Calculated properties

Calculations on a (110)-oriented surface of Zn₅ScMg₄ [P4/mmm, #123] (thickness t = 4.6 Å) with AM05 (remark: doubtful: the cells may differ in a second way, such as a distortion that only some of them made, so their differences needn't come from the stated change) yield a N(E) within ~0.2 eV of EF of 0.418 states/eV per atom.

Calculations on Ag₆La₂Ca [P6/mmm, #191] with mBEEF yield a N(E) within ~0.2 eV of EF of 0.694 states/eV per atom.